Within r2SCAN+rVV10, CsSrSb (P4/nmm, tetragonal) is found to have a net magnetic moment μ of 0.00 μB per atom.
Within r2SCAN+D3, NOCl2 (P21) is found to have a net magnetic moment μ of 0.00 μB per atom.
Cs2CdTcCl6 (Fm-3m, cubic) was studied in r2SCAN+rVV10, where its net magnetic moment μ equals 0.00 μB per atom.
Within r2SCAN+U, BaMnO2 (P3121, trigonal) is found to have a net magnetic moment μ of 0.00 μB per atom.